Crystal & Case & Functional & Remark & E$_{b}$ (positive = bound) vs. 2 isolated interstitial H atoms 4.0 Å into a-SiO$_{2}$, E$_{F}$ at midgap of a-HfO$_{2}$ [eV] & Binding energy (positive if bound) relative to 2 separate atoms of interstitial H 4.0 Å into the amorphous SiO$_{2}$, Fermi level at the CBM of amorphous HfO$_{2}$ [eV] \\
\hline
near-interfacial V_O defect containing 2 added H atoms, a-HfO$_{2}$ on a-SiO$_{2}$ & 0.8 angstroms inside the SiO$_{2}$ (amorphous) from interface 1 & r²SCAN & one site in one model; not checked against measurements & 1.30 & -0.85 \\